First-principles data

Task: estimate the GFN1-xTB (tight binding) result for trigonal In2AsP [P3m1] (-1% equibiaxial strain in (0001)).
Answer: elastic strain energy 1.842 meV/atom and ⟨σ_∥⟩ (tension positive) -1.094 GPa

Q: What does PET-OMat-S (machine-learned potential) give for rhombohedral Ta4CrC5 [R-3m] (-1% equibiaxial strain in (10-10))?
A: The elastic strain energy is 3.564 meV/atom and the ⟨σ_∥⟩ (tension positive) is -5.428 GPa.

Task: estimate the LDA result for tetragonal Hf2Zr2TiN5 [I4mm] ([001], [110] shear strain component = +1.2%).
Answer: mean distance to the closest neighbouring atom 2.176 angstrom, shortest Zr–X distance (X in the first shell) 2.163 angstrom and first-shell Zr bond distance (max.) 2.307 angstrom

Q: What does LAK give for In4BP5 [Cm] (-1% biaxial strain in the (001) plane)?
A: The calculated direct gap E_g,dir is 1.138 eV.

Task: estimate the PBE+D3(BJ) result for trigonal WTaSe3Te [P3m1] (uniaxial strain ε = -0.8% along [11-20]).
Answer: atomic volume 21.5 Å³ per atom

Task: estimate the HSE result for orthorhombic Pb4SSeTe2 [Pmm2].
Answer: calculated band gap 0.87 eV

Q: What does SCAN give for monoclinic Ti8Si5Ge3 [Pm] (remark: doubtful: it includes the strain energy of another functional's geometry)?
A: The E_f is -0.53 eV/atom.

Task: estimate the optB88-vdW result for orthorhombic Ti3TaSi4 [Pmmm].
Answer: density of states within about 0.2 eV of the Fermi energy 0.558 states/eV per atom

Q: What does GGA-PBEsol give for monoclinic AgLi7O4 [P2/m]?
A: The E_f is -1.43 eV/atom.

Task: estimate the GGA-PBE result for trigonal FeMnNi2 [P3m1] (cell parameters taken from FePtNi2).
Answer: magnetic moment per atom 1.86 Bohr magnetons per atom

Task: estimate the SCAN result for SiGe [I-4m2].
Answer: atomic volume 16.7 Å³ per atom

Task: estimate the GGA-PBEsol result for an atomically thin sheet of V2MoReSeS7.
Answer: magnetic moment per atom 0.08 Bohr magnetons per atom